Calculations on intermetallic Ag3Al [C2/m] with EAM (force field) yield a volume of 16.9 Å^3/atom.

With HISS, we obtain for a sheet of InAlCl6 [C2] (2 layers) an EA of 3.42 eV.

Calculations on Ba2SiSe5 [Cm] with mBEEF yield a calculated largest eigenvalue gap in the neighborhood of the Fermi level of 1.645 eV and a calculated energy of the lowest unoccupied state relative to the highest occupied state of 1.645 eV.

Calculations on hexagonal pentaniobium trisilicide with LDA yield a density of states within about 0.4 eV of the Fermi energy of 0.722 states/eV per atom.

With r²SCAN+D3(BJ)-ATM, we obtain for a F_C center (6-fold site) in rhombohedral aluminium carbide (1 in 21) a substitution energy E_sub of -0.62 eV.

Calculations on CuAgAl2STe3 [P1] with r²SCAN yield a calculated VBM–CBM gap of 1.51 eV.

Calculations on a nanosheet of Sn2S3Se [Cm] (1 layer) with r²SCAN+D3(BJ) yield a hole eff. mass (directional harmonic avg.) of 0.473 m_e.

Calculations on a Bi_P^× center in barium bismuth phosphide Ba5Bi2P [P-1] (32-atom cell, from the pure elements) with r²SCAN+SOC (remark: doubtful: it includes the strain energy of another functional's geometry) yield a defect formation energy of 0.65 eV.

With PBEsol, we obtain for a S_O center (next to 2 Ge) in GdMnGe2O7 [Cmme] (1 in 28) a cell parameter a of 8.017 Å, a unit-cell parameter b of 13.24 Å, a c lattice constant of 4.815 Å, an avg. dopant–NN distance (2 neighbors) of 2.223 Å and a change in average atomic volume of 2.382 %.

With PET-OMAD-S (machine-learned potential), we obtain for a Ge_Si center in tungsten silicide WSi [P4/nmm] (1 in 16) a substitution energy E_sub of 0.76 eV.

Calculations on the cobalt zirconium silicide Co2ZrSi2 [I4/mmm] with HSE12s yield a density of states within about 0.4 eV of the Fermi energy of 0.288 states/eV per atom.

Calculations on intermetallic NbPd [C2/m] with r²SCAN yield a volume of 16.4 Å^3/atom.